DFT results

otherwise Cl-covered Si(001)-2×1, reaction GeH2(g) → GeH2* (addition to dangling bonds; the Ge atom bridges the two sites) at the two atoms of one dimer (bare Ge and bare Ge), 2.36 nm² cell
functional: HSE06-D3(BJ)//r2SCAN+rVV10
remark: not checked against measurements
reaction energy ΔE, separated reactants → product: -2.88 eV

*CH3C(CH2)N + *O → *CH3C(CH)N + *OH on Ni(111)
functional: RPBE//rev-vdW-DF2
remark: not checked against measurements
reaction energy relative to isolated adsorbed species, without coadsorbate interactions: 0.27 eV

dissociation of adsorbed CH3CHCH2 into adsorbed CH2CHCH2 and H on the Co/Si-terminated CoSi(100) surface
functional: RPBE//rev-vdW-DF2
remark: not checked against measurements
reaction energy relative to isolated adsorbed species, without coadsorbate interactions: 0.23 eV

the reaction CH3CH2CH2C* → CH3CH2CHC* + H* on Co(0001)
functional: RPBE//rev-vdW-DF2
remark: not checked against measurements
reaction energy relative to isolated adsorbed species, without coadsorbate interactions: 0.17 eV

surface reaction SiHBr3_ads → SiHBr2_ads + Br_ads on single-crystal Mo(110)
functional: r2SCAN+rVV10//rev-vdW-DF2
remark: not checked against measurements
reaction energy relative to isolated adsorbed species, without coadsorbate interactions: -2.94 eV

CH3NH* → CH2NH* + H* on the Al-terminated Al3Ta(110) surface
functional: optB88-vdW//rev-vdW-DF2
remark: not checked against measurements
reaction energy relative to isolated adsorbed species, without coadsorbate interactions: 1.20 eV

clean W(110), reaction Hf(NEtMe)4 → C12H31HfN4* + H* (by C-H scission; Hf(NEtMe)4 = tetrakis(ethylmethylamido)hafnium) at a full inhibitor layer of butanethiol (bound by BuSH → C4H9* + S* + ½ H2; 2.7 per nm²), 1.48 nm² cell
functional: rev-vdW-DF2//r2SCAN+rVV10
remark: not checked against measurements; a product has no bond to the surface, and might desorb; the inhibitors move aside, over an unknown barrier
ΔE_rxn (separated reactants → adsorbed products): -0.18 eV

surface decomposition of CF3C(O)CC(CF)O* to CC(O)CC(CF3)O* + F* on the Al termination of θ-CuAl2(001)
functional: r2SCAN+rVV10//rev-vdW-DF2
remark: not checked against measurements; the surface itself rearranges
reaction energy relative to isolated adsorbed species, without coadsorbate interactions: -1.74 eV

bare Ir(111), reaction BuSH → C4H9S* + H* (by C-H scission; BuSH = butanethiol), 1.02 nm² cell
functional: optB88-vdW//r2SCAN+rVV10
remark: not checked against measurements
reaction energy with the products still adsorbed and the surface annealed, referenced to the separated reactants: -1.60 eV

otherwise clean Si(001)-2×1 in which one C atom sits in the nearest like top site that has no bond to the site, reaction SiH3* → SiH2* + H* (decomposition of an adsorbed fragment; the group's H moves to a surface Si atom that is three or more bonds from its site, and its Si atom bonds to a surface Si atom that is bonded to its site) at the two atoms of one dimer (Si-SiH3 and Si-H), 2.36 nm² cell
functional: HSE06-D3(BJ)//r2SCAN+rVV10
remark: not checked against measurements; a bare dimer is flat rather than buckled in some state; its electronic state is in doubt
reaction energy into the product at the optimal site identified: -0.76 eV

β-Si3N4(0001) surface with 6.0 NH2/nm² and 6.0 NH/nm², reaction N-H* + MoCl5 → N-MoCl4* + HCl (first ligand exchange), 1.50 nm² cell
functional: HSE06-D3(BJ)//r2SCAN+rVV10 with a ωB97M-V cluster correction
remark: not checked against measurements; other bonds change too
net reaction energy including product desorption, from separated reactants to separated products: -2.34 eV

reaction Al(Me-amd)(CH3)* → Al(Me-amd)* + CH3* on Ru(0001), Me-amd: N,N'-dimethylacetamidinate
functional: RPBE//rev-vdW-DF2
remark: this method puts whole depositions too far uphill
reaction energy relative to isolated adsorbed species, without coadsorbate interactions: 0.50 eV